| Compound | Space group | Case | Functional | F–As nearest-neighbour bond length for charge +1 [angstrom] | F–As nearest-neighbour bond length for charge -1 [angstrom] |
|---|---|---|---|---|---|
| arsenic triselenide | C2/m, #12 | F interstitial | HSE06 | 1.77 | 1.80 |